Calculated properties

formula; case; theory; remark; result
amorphous In-Ga-Zn-O (In:Ga:Zn = 1:3:6); "O atom (bonded to 2 Ga and 1 Zn; 2.89 Å from the defect) at an O vacancy holding two H (charge 0; as two H on metals; the missing O was bonded to 1 Ga and 3 Zn; nearest metals Zn at 2.0 Å, Zn at 2.1 Å, Ga at 2.6 Å, Zn at 2.8 Å and Zn at 3.3 Å)"; HSE06 on r2SCAN geometries; "such values missed their lab check; a learned potential made the glass"; ¹⁷O quadrupolar coupling constant C_Q 5.77 MHz
amorphous InGaZnO4 of low density (5.53 g/cm³); "O atom (bonded to 1 In, 1 Ga and 1 Zn; 3.54 Å from the defect) at interstitial H (charge -1; as H on metal; nearest metals In at 1.7 Å, Zn at 2.7 Å, In at 2.7 Å, Zn at 3.9 Å and Ga at 3.9 Å)"; LAK on r2SCAN geometries; "such values missed their lab check; a learned potential made the glass; usually not the lowest form at this charge; includes a lasting rearrangement of the glass"; ¹⁷O quadrupolar coupling constant C_Q 4.43 MHz
amorphous In-Ga-Zn-O (In:Ga:Zn = 1:3:2); "O atom (bonded to 1 In and 2 Ga; 3.10 Å from the defect) at an O vacancy (charge 0; the missing O was bonded to 1 In, 1 Ga and 1 Zn; nearest metals Ga at 1.4 Å, Zn at 1.6 Å, In at 2.4 Å, Ga at 3.1 Å and In at 3.4 Å)"; LAK on r2SCAN geometries; "such values missed their lab check; a learned potential made the glass"; ¹⁷O quadrupolar coupling constant C_Q 4.91 MHz
amorphous In-Ga-Zn-O (In:Ga:Zn = 4:1:1); "O atom (bonded to 4 In; 2.71 Å from the defect) at interstitial H (charge -1; as H on metal; nearest metals In at 1.8 Å, In at 2.0 Å, In at 2.9 Å, In at 3.0 Å and Ga at 3.0 Å)"; LAK on r2SCAN geometries; "such values missed their lab check; a learned potential made the glass; usually not the lowest form at this charge"; ¹⁷O quadrupolar coupling constant C_Q -1.86 MHz
amorphous In-Ga-Zn oxide (In:Ga:Zn = 5:1:3); "O atom (neighbours Zn at 2.07 Å (which has 4 O), In at 2.09 Å (6 O), In at 2.11 Å (6 O), In at 2.20 Å (5 O); 2.5 Å from the defect) at interstitial H (charge -1; as H on metal; nearest metals Zn at 1.7 Å, In at 2.0 Å, In at 3.0 Å, Zn at 3.1 Å and In at 3.5 Å)"; HSE06 on r2SCAN geometries; "such values missed their lab check; a learned potential made the glass; usually not the lowest form at this charge"; "¹⁷O quadrupolar coupling constant C_Q 1.64 MHz; asymmetry parameter of the nuclear quadrupole interaction 0.86"
amorphous In-Ga-Zn oxide (In:Ga:Zn = 2:1:1); "O atom (bonded to 3 In and 1 Ga; 2.90 Å from the defect) at an O vacancy holding one H (charge +1; as H on metal; the missing O was bonded to 4 In; nearest metals In at 2.0 Å, In at 2.3 Å, In at 2.5 Å, In at 2.7 Å and In at 3.6 Å)"; r²SCAN; "such values missed their lab check; a learned potential made the glass"; "¹⁷O quadrupolar coupling constant C_Q 2.55 MHz; asymmetry parameter of the nuclear quadrupole interaction 0.70"
amorphous In-Ga-Zn oxide (In:Ga:Zn = 1:1:2); "O atom (bonded to 1 In, 1 Ga and 1 Zn; 2.94 Å from the defect) at interstitial H (charge -1; as H on metal; nearest metals Zn at 1.7 Å, In at 1.9 Å, Zn at 2.7 Å, Ga at 2.9 Å and Zn at 3.4 Å)"; LAK on r2SCAN geometries; "such values missed their lab check; a learned potential made the glass; usually not the lowest form at this charge; includes a lasting rearrangement of the glass; the sign means little, as η is near 1"; ¹⁷O quadrupolar coupling constant C_Q -3.29 MHz
amorphous In-Ga-Zn-O (In:Ga:Zn = 2:2:1); "O atom (bonded to 2 In, 1 Ga and 1 Zn; 3.96 Å from the defect) at interstitial H (charge +1; as a hydroxyl; nearest metals Ga at 2.3 Å, Zn at 2.6 Å, Ga at 2.9 Å, In at 3.1 Å and Ga at 3.2 Å)"; r²SCAN; "such values missed their lab check; a learned potential made the glass; includes a lasting rearrangement of the glass"; "¹⁷O quadrupolar coupling constant C_Q 2.51 MHz; asymmetry parameter of the nuclear quadrupole interaction 0.63"
a-InZnO (In:Zn = 5:1); "O atom (bonded to 3 In; 3.39 Å from the defect) at interstitial H (charge -1; as a hydroxyl; nearest metals Zn at 2.1 Å, In at 2.5 Å, In at 2.5 Å, In at 2.6 Å and In at 3.2 Å)"; LAK on r2SCAN geometries; "such values missed their lab check; a learned potential made the glass; it may ionize in a larger cell; metals trap two of the electrons, and in HSE06 such forms are almost never as stable as charge +1"; ¹⁷O quadrupolar coupling constant C_Q 2.87 MHz
amorphous In-Ga-Zn-O (In:Ga:Zn = 3:1:1); O atom (bonded to 3 In and 1 Zn at 2.11 to 2.23 Å), defect-free, quenched sample 4; HSE06 on r2SCAN geometries; "such values missed their lab check; a learned potential made the glass"; ¹⁷O quadrupolar coupling constant C_Q 2.49 MHz
amorphous In-Ga-Zn-O (In:Ga:Zn = 5:1:6); O atom (bonded to 1 In and 3 Zn at 1.92 to 2.14 Å), defect-free, quenched sample 2; r²SCAN; "such values missed their lab check; a learned potential made the glass"; "¹⁷O quadrupolar coupling constant C_Q -3.25 MHz; asymmetry parameter of the nuclear quadrupole interaction 0.60"
amorphous In-Ga-Zn-O (In:Ga:Zn = 1:1:4); "O atom (bonded to 1 In, 1 Ga and 2 Zn; 3.01 Å from the defect) at an O vacancy (charge 0; the missing O was bonded to 1 In, 1 Ga and 1 Zn; nearest metals Ga at 1.4 Å, In at 1.8 Å, Zn at 2.5 Å, In at 3.5 Å and In at 3.5 Å)"; r²SCAN; "such values missed their lab check; a learned potential made the glass"; "¹⁷O quadrupolar coupling constant C_Q 2.03 MHz; asymmetry parameter of the nuclear quadrupole interaction 0.25"